Crystal, Symmetry, Case, Theory, Remark, Result, observed
rhombohedral BiKS2, "R3m, rhombohedral", pressurized to 3 GPa, r2SCAN meta-GGA, -, low-frequency dielectric constant 32.7, -
tetragonal BaGe2In4Si, "P4/mmm, tetragonal", -, HSE06 hybrid DFT, doubtful: it includes the strain energy of another functional's geometry, formation energy -0.07 eV atom⁻¹, -
tetragonal AtH2Na3, "I4/mmm, tetragonal", -, DFT (PBEsol), -, "orientationally averaged electronic relative permittivity ε_r,∞ 3.853; mean long-wavelength refractive index 1.963; birefringence Δn (n_e − n_o) 0.019", -
CuSnBiTe, R3m, -, PET-MAD-S 1.6 (machine-learned potential), -, formation energy -0.02 eV atom⁻¹, -
tetragonal CdHg2SnTe4, "I-4, tetragonal", -, LDA (VWN), -, computed bandgap 0.15 eV, -
rhombohedral AuClCsK, "R3m, rhombohedral", -, PET-MAD-S 1.6 (machine-learned potential), -, volume 38.8 A^3/atom, -
cubic PdSiTe, "F-43m, cubic", -, HISS+SOC, -, computed bandgap 0.00 eV, -
orthorhombic Ge2Ta, "Fddd, orthorhombic", -, HSEsol+SOC, -, computed bandgap 0.00 eV, "Ge2Ta (phase not stated): band gap 0 eV (metallic, no gap)"